Formula; System; Functional; Remark; Dissociation energy at 0 K [eV]
the gas-phase dissociation SnEt2Cl⁻ → SnEt2 + Cl⁻; -; ωB97M-V//ωB97X-D3(BJ); not checked against measurements; 1.81
gas-phase fragmentation of the SnF₃(NH₂)⁻ anion to SnF₂(NH₂)⁻ and atomic fluorine; -; ωB97M-V//ωB97X-D3(BJ); not checked against measurements; 3.16
gas-phase dissociation HfCl3(StBu)⁻ → HfCl3⁻ + StBu; -; ωB97M-V//ωB97X-D3(BJ); not checked against measurements; 3.72
the gas-phase dissociation Ni(C2H4)(CO)⁻ → Ni(C2H4)⁻ + CO; -; ωB97M-V//ωB97X-D3(BJ); "not checked against measurements; the double hybrid and the other functionals disagree"; 2.03
Rh(CO)⁺ formation via neutral loss of SiH₃ from Rh(SiH₃)(CO)⁺ in the gas phase; -; ωB97M-V//ωB97X-D3(BJ); "not checked against measurements; unsure, as CCSD(T) disagrees"; 2.77
gas-phase dissociation GeF4(py)⁻ → GeF4⁻ + pyridine; py: pyridine; ωB97M-V//ωB97X-D3(BJ); not checked against measurements; 0.63
gas-phase dissociation GaF3(SMe2)⁻ (in loosely held pieces) → GaF3⁻ + Me2S; -; ωB97M-V//ωB97X-D3(BJ); not checked against measurements; 0.59
SH⁻ loss from MoF₅(SH)⁻ to form MoF₅ in the gas phase; -; ωB97M-V//ωB97X-D3(BJ); "not checked against measurements; far from the other functionals"; 3.07
CHF₂I⁺ → H⁺ + CF₂I in the gas phase; -; ωB97M-V//ωB97X-D3(BJ); not checked against measurements; 7.79
gas-phase dissociation nBu⁻ → CH3CH2CH2CH + H⁻; parent molecule: butyl radical; ωB97M-V//ωB97X-D3(BJ); "not checked against measurements; a ground state's spin is unsure; the ion is at best metastable"; 3.80
gas-phase dissociation CoCp(C2H4)⁺ → Co(C2H4) + Cp⁺; -; ωB97M-V//ωB97X-D3(BJ); "not checked against measurements; a ground state's spin is unsure; spin-contaminated"; 5.56
gas-phase dissociation C6H6⁺ → Ph + H⁺; parent molecule: benzene; ωB97M-V//ωB97X-D3(BJ); not checked against measurements; 9.20
AsH₂⁺ formation from gaseous As(O)H₂⁺ by neutral loss of O; -; ωB97M-V//ωB97X-D3(BJ); not checked against measurements; 3.43
gas-phase fragmentation of the IrBr(CO)₃⁻ anion to Br⁻ and neutral Ir(CO)₃; -; ωB97M-V//ωB97X-D3(BJ); not checked against measurements; 1.84
the gas-phase dissociation Y(MeCp)2⁻ → Y(MeCp)⁻ + MeCp; -; ωB97M-V//ωB97X-D3(BJ); "not checked against measurements; spin-contaminated"; 4.01
gas-phase dissociation Si(iPr)3⁺ → Si(iPr)2⁺ + iPr; -; ωB97M-V//ωB97X-D3(BJ); not checked against measurements; 3.84
GeH₂F⁺ formation from gaseous GeH₂FCl⁺ by neutral loss of Cl; -; ωB97M-V//ωB97X-D3(BJ); not checked against measurements; 0.93
gas-phase dissociation AlCpCl2⁻ (rearranged) → AlCl2⁻ + Cp; -; ωB97M-V//ωB97X-D3(BJ); not checked against measurements; 1.67
gas-phase dissociation Ir(allyl)2⁻ → Ir(allyl)⁻ + allyl; -; ωB97M-V//ωB97X-D3(BJ); not checked against measurements; 4.33
the gas-phase dissociation SiH(OEt)⁻ → Si(OEt)⁻ + H; -; ωB97M-V//ωB97X-D3(BJ); not checked against measurements; 3.14
gas-phase dissociation Nb(O)Me2⁺ → Nb(O)Me + CH3⁺; -; ωB97M-V//ωB97X-D3(BJ); not checked against measurements; 5.37
SiH₃(SH)⁺ → H⁺ + SiH₂(SH) in the gas phase; -; ωB97M-V//ωB97X-D3(BJ); not checked against measurements; 7.63
the gas-phase dissociation TaF4(SMe)⁻ → TaF3(SMe) + F⁻; -; ωB97M-V//ωB97X-D3(BJ); not checked against measurements; 4.01
gas-phase dissociation SnMe2(OH)2⁻ → SnMe2(OH)⁻ + OH; -; ωB97M-V//ωB97X-D3(BJ); not checked against measurements; 2.19
gas-phase fragmentation of the AuBr₃⁻ anion to Br⁻ and neutral AuBr₂; -; ωB97M-V//ωB97X-D3(BJ); not checked against measurements; 2.13
gas-phase dissociation Pd(allyl)2⁻ → Pd(allyl) + allyl⁻; -; ωB97M-V//ωB97X-D3(BJ); "not checked against measurements; the ion is at best metastable"; 2.32
the gas-phase dissociation FeCl2(CO)2⁺ → FeCl(CO)2⁺ + Cl; -; ωB97M-V//ωB97X-D3(BJ); "not checked against measurements; a ground state's spin is unsure"; 2.01
unimolecular gas-phase decomposition of the rearranged InH(OH)₂ monocation to In(OH)₂ + H⁺; -; ωB97M-V//ωB97X-D3(BJ); not checked against measurements; 8.92
gas-phase dissociation GaCl2(OPh)⁻ → GaCl2 + OPh⁻; -; ωB97M-V//ωB97X-D3(BJ); not checked against measurements; 2.56
the gas-phase dissociation GeFI⁻ → GeF + I⁻; -; ωB97M-V//ωB97X-D3(BJ); not checked against measurements; 1.25
the gas-phase dissociation SiBrI2⁻ → SiBrI + I⁻; -; ωB97M-V//ωB97X-D3(BJ); not checked against measurements; 1.70
gas-phase fragmentation of the SnI₂⁻ anion to SnI⁻ and atomic iodine; -; ωB97M-V//ωB97X-D3(BJ); not checked against measurements; 2.98